Computed values

- Nb3Mn5Co3Zn (#156): optB86b-vdW (remark: doubtful: it includes the strain energy of another functional's geometry) energy of formation -0.13 eV/atom
- YAg2Ga2 (#139): SCAN+rVV10 energy of formation -0.46 eV/atom
- Li2BeSiTe4 (#1): SG4 (remark: doubtful: it includes the strain energy of another functional's geometry) energy of formation -0.31 eV/atom
- USb (#194), from an initial WZ structure: HSE06 energy of formation -0.74 eV/atom; vs expt.: USb (Fm-3m): formation enthalpy = -139 kJ/mol (298.15 K, direct reaction calorimetry)
- Sr2VNbO6 (C2/m), spins ferromagnetic: HSE06 (remark: doubtful: it includes the strain energy of another functional's geometry) energy of formation -2.99 eV/atom
- VHf2Pt2S10 (#164): r²SCAN+D3(BJ) energy of formation -1.15 eV/atom
- KAgO2 (#15): r2SCAN energy of formation -0.80 eV/atom
- Si3Ge5 (#160): PBEsol energy of formation 0.01 eV/atom
- Mn3FeCo2Ni6 (#25): r2SCAN (remark: doubtful: the cell isn't fully relaxed) energy of formation -0.14 eV/atom
- Rh4Ni2In2BC (#139): WC (remark: doubtful: it includes the strain energy of another functional's geometry) energy of formation -0.24 eV/atom
- TiCrMn2Rh12 (#139): r2SCAN energy of formation -0.31 eV/atom
- C6H6IP (#11): PET-MAD-S 1.6+D3(BJ) (machine-learned potential) energy of formation 0.03 eV/atom